[HSE06+D3] monoclinic In₅Ga₃Te₂Se₆ (space group Cm, #8), sheet, 1L: calculated band gap = 2.32 eV
[HSE06] hexagonal BaPt₃Cu₂ (space group P6/mmm, #191), neutral H in an interstitial position (Hᵢ), 36-atom cell, μi = μi(pure element) (remark: doubtful: it includes the strain energy of another functional's geometry): defect formation energy = 0.06 eV
[SevenNet-l3i5 (machine-learned potential)] Cs2PdH4 (space group P42/mnm): energy of formation = -0.27 eV/atom
[vdW-DF3-opt2] cubic Zr₄Co₃NiBi₄ (space group P4̄3m, #215): density of states within about 0.4 eV of the Fermi level = 0.375 states/eV per atom, energy of mixing from ZrNiBi and ZrCoBi in the F-43m structure = 0.791 meV/atom
[r2SCAN+D3(BJ)-ATM] Mg3Sc4Rh (space group P4/mmm), (110) surface, 6.9 Å film (remark: doubtful: the cells may be in different spin or electronic states, so their differences needn't come from the stated change): density of states within about 0.2 eV of the Fermi level = 0.937 states/eV per atom, spin polarisation near the Fermi level = -3.17 %
[vdW-DF2] wurtzite InAs, Se-on-In substitution (Se_In), 1 of 18 replaced (remark: doubtful: the moment doesn't fit the electron count, so bands are partly filled on this k-mesh): calculated gap between filled and empty levels = 0.000 eV
[PBEsol] K2NaRhH6 (space group P-3m1), Ba substituting for K, 1 in 12 (remark: doubtful): net spin moment of the cell = 0.331 μB, largest spin moment on one atom = 0.022 μB
[HISS] cubic Gd₂O₃, P-on-O substitution (P_O), 1 of 24 replaced (remark: doubtful): calculated widest gap near the Fermi level = 2.360 eV; vs experimental value: undoped Gd2O3 (Ia-3): band gap 5.3 eV (approximate)
[r2SCAN+D4] tetragonal AgCuAl₂Te₄ (space group I4̄, #82), S-on-Te substitution (S_Te), 1 of 16 replaced: substitution energy = -0.82 eV
[PBEsol] MoCoNi2 (space group I4/mmm), neutral Co vacancy, 36-atom cell, from the pure elements: defect formation energy = 1.47 eV
[r2SCAN+rVV10] cubic HfTaFe₄ (space group F4̄3m, #216), Zn-on-Fe substitution (Zn_Fe), 1 of 16 replaced (remark: doubtful): net spin moment of the cell = 25.96 μB
[r2SCAN+rVV10] orthorhombic VOBr₂ (space group Immm, #71), sheet, 3 layers thick: net moment = 0.25 μB/atom
[r2SCAN+rVV10] cubic Ta₃Zn₂N (space group P4₁32, #213): energy of formation = -0.64 eV/atom
[MACE-MPA-0 (machine-learned potential)] hexagonal Mg₃NiIn₃Ge₂ (space group P6̄2m, #189): shear modulus (Hill average) = 13.26 GPa, Young's modulus (Hill average) = 36.79 GPa, elastic constant C11 = 69.78 GPa, elastic constant C12 = 49.00 GPa, elastic constant C13 = 47.14 GPa, elastic constant C33 = 65.34 GPa
[BEEF-vdW] tetragonal Ti₄Ag₃(110) slab (space group I4/mmm, #139), 10.2 Å thick: calculated band gap = 0.00 eV
[r2SCAN] cubic ordered Mg₂Si₀.₂₅Sn₀.₇₅ (space group Pm3̄m, #221): hole mass (harmonic mean over directions) = 0.194 m_e